Within PBE+D3(BJ), NbVO4 [P-6m2] is found to have a formation energy of -2.08 eV/atom.
Zn3Al2Ge3N8 [Cmm2] was studied in DFT-LDA (remark: doubtful: it includes the strain energy of another functional's geometry), where its formation energy equals -0.67 eV/atom.